Computed values

4H-carborundum (space group P63mc), C-site Er, 4H polytype, C k site, charge state +2, 1 unpaired electron, Er relaxed off-site, free-carrier scattering neglected, defect concentration 1×10²⁰ cm⁻³ / PBEsol (partly with r2SCAN force constants) + T-matrix and Boltzmann transport (remark: the same calculation in r2SCAN missed its lab check on dopants that give free carriers; the defect's scattering is probably a little low; leaves out scattering by the defect's spin or reorientation; from a small supercell, whose images affect the defect strongly) / average rate of phonon scattering by defects at 2 THz: 370 ns⁻¹ / average rate of phonon scattering by defects at 3 THz: 300 ns⁻¹ / average rate of phonon scattering by defects at 4 THz: 280 ns⁻¹ / average rate of phonon scattering by defects at 6 THz: 130 ns⁻¹ / average rate of phonon scattering by defects at 8 THz: 240 ns⁻¹ / average rate of phonon scattering by defects at 12 THz: 250 ns⁻¹